compound & symmetry & theory & remark & m_h* (harmonic average over directions) [m_0] \\
\hline
thallium indium fluoride TlInF2 & Imma, #74 & r²SCAN+rVV10+SOC & doubtful & 0.947 \\